* H interstitial in amorphous In-Ga-Sn-Zn-O with atomic ratio In:Ga:Sn:Zn = 2:1:1:2, 145-atom supercell, sample 6: r2SCAN + transition-state theory (remark: a learned potential made the glass; not checked against measurements) ratio of proton to deuteron diffusion coefficients at 100 °C 1.1, ratio of proton to deuteron diffusion coefficients at 200 °C 1.1, ratio of proton to deuteron diffusion coefficients at 300 °C 1.1, ratio of proton to deuteron diffusion coefficients at 400 °C 1.1